First-principles data

NiCo3Ge3Si in R3 was studied in PET-OMat-S (machine-learned potential), where its lowest Γ-point phonon frequency excluding acoustic modes (imaginary reported as negative) equals 132.8 cm-1.
Within r2SCAN+D3(BJ), C7H7ClO4 in P-1, No. 2 (external pressure of 1 GPa) is found to have a lowest Γ-point phonon frequency excluding acoustic modes (imaginary reported as negative) of 47.90 cm-1.
CoFe4In5 in P4/mmm, No. 123 was studied in SevenNet-l3i5 (machine-learned potential), where its lowest Γ-point phonon frequency excluding acoustic modes (imaginary reported as negative) equals 54.14 cm-1.
Within r2SCAN+D3(BJ), C22F14 in C2/m is found to have a lowest Γ-point phonon frequency excluding acoustic modes (imaginary reported as negative) of 24.73 cm-1.
Li2S6SiTl2 in Cc, No. 9 was studied in PBEsol, where its lowest Γ-point phonon frequency excluding acoustic modes (imaginary reported as negative) equals 32.37 cm-1.
Within r2SCAN, CoPd7 in Fm-3m, No. 225 is found to have a lowest Γ-point phonon frequency excluding acoustic modes (imaginary reported as negative) of 78.79 cm-1.
NiW5 in Cmmm, No. 65 was studied in SevenNet-l3i5 (machine-learned potential), where its lowest Γ-point phonon frequency excluding acoustic modes (imaginary reported as negative) equals 47.20 cm-1.
Within r2SCAN+D3(BJ), C10H5FN2 in P-1, No. 2 is found to have a lowest Γ-point phonon frequency excluding acoustic modes (imaginary reported as negative) of 46.77 cm-1.